crystal, system, theory, remark, energy relative to the wurtzite film [meV per formula unit]
"AlN, layered hexagonal, buckling suppressed by constraint, La dopant on 16.7% of cation sites", "ε_xx = ε_yy = +1% referred to the wurtzite phase's (0001) plane, one SQS realization, Al40La8N48", HSE06 on r²SCAN+rVV10 geometries, not checked against measurements, 397.9